First-principles data

PBEsol run on Al2SbAs (space group P-4m2) finished: computed widest gap near the Fermi level = 0.620 eV, computed gap between filled and empty levels = 0.620 eV
r2SCAN+rVV10 run on Cs2ClBr (space group P4/mmm), substitutional oxygen on the chlorine site (O_Cl), site fraction 1/8 (remark: doubtful) finished: computed widest gap near the Fermi level = 2.083 eV
HSE06@PBE run on 2H-WSSe, 2D slab, 1 layer thick (remark: doubtful) finished: electron affinity = 3.7 eV
PBEsol run on Fe3Ni2(1 0 0) (space group C2/m), t_film = 11.3 Å finished: surface energy = 2.5 J/m2